First-principles data

Ba3In2MoO9 in Immm
functional: r2SCAN
Ba 5p electron count per atom (filled states): 5.9
mean energy of the filled barium 5p states measured from the valence band edge: -10.98 eV
In 5s electron count per atom (filled states): 0.5
mean energy of the filled indium 5s states measured from the valence band edge: -5.51 eV
In 5p electron count per atom (filled states): 0.8
mean energy of the filled indium 5p states measured from the valence band edge: -3.64 eV

YPt8Sb2 in C2/m
functional: r2SCAN
Y 4d electron count per atom (filled states): 1.9
barycentre of the filled part of the Y 4d band referenced to the Fermi energy: -3.22 eV
Pt 5d electron count per atom (filled states): 9.0
barycentre of the filled part of the Pt 5d band referenced to the Fermi energy: -3.42 eV
Sb 5s electron count per atom (filled states): 1.5
barycentre of the filled part of the Sb 5s band referenced to the Fermi energy: -10.78 eV

Cu3SnP7 in P21/m
functional: r2SCAN
P 3p electron count per atom (filled states): 3.5
mean energy of the filled phosphorus 3p states measured from the valence band edge: -4.57 eV

CaPdP in I41md
functional: r2SCAN
Pd 4d electron count per atom (filled states): 9.4
barycentre of the filled part of the Pd 4d band referenced to the Fermi energy: -3.55 eV
P 3p electron count per atom (filled states): 4.2
barycentre of the filled part of the P 3p band referenced to the Fermi energy: -3.14 eV